First-principles data

formula & symmetry & system & method & ground-state q$_{Bader}$(Ga) [e] & change in Ga Bader charge relative to the perfect crystal [e] \\
\hline
GaAs & - & Na$_\text{Ga}$ center, charge -2, atom: Ga with 4 As at 2.39 to 2.48 Å, 4.0 Å from the defect & DFT-r2SCAN & 0.66 & -0.01 \\
monoclinic Ga$_2$O$_3$ & - & N$_\text{O}$ center, charge -1, on the O site with 4 Ga at 1.87 to 2.07 Å, atom: Ga with 1 N at 1.85 Å and 3 O at 1.87 Å, 1.8 Å from the defect & DFT-r2SCAN & 1.82 & -0.09 \\
InGaZnO4 & P2/m & F on O's site next to interstitial F, Ga and Zn ordered in rows, charge 0, on the O site with 2 Ga at 1.89 to 1.90 Å and 2 Zn at 1.99 to 2.34 Å, atom: Ga with 4 O at 1.89 to 2.11 Å and 2 F at 1.90 to 1.98 Å, 1.9 Å from the defect & DFT-r2SCAN & 2.02 & 0.09 \\